1. β-Si3N4 (0001) facet functionalized with NH2 at 6.0/nm² and NH at 6.0/nm², surface N atom (bonded to 2 H and Si, and to Al of the adsorbate; donating an H bond to N; level with the adsorbate-free surface's top heavy atom) beside intact adsorbed AlHMe2, coverage 0.67 per nm²: HSE06 ΔSCF on r²SCAN+rVV10 geometries (remark: its lab check passed, but had no case like this) core-level N 1s binding energy (from the vacuum level of the adsorbate-free surface, calibrated to one measured line) 402.88 eV, core-level N 1s binding-energy shift (relative to the substrate's own line) 2.44 eV